(11$\bar{2}$0)-oriented rhombohedral Fe1 Pd1 surface in R$\bar{3}$m, #166, slab thickness = 6.8 Å | r2SCAN meta-GGA | vacuum work function: 4.34 eV
(110)-oriented B2 ScAg surface in Pm$\bar{3}$m, #221, slab thickness = 14.6 Å | DFT (PBE) | vacuum work function: 3.62 eV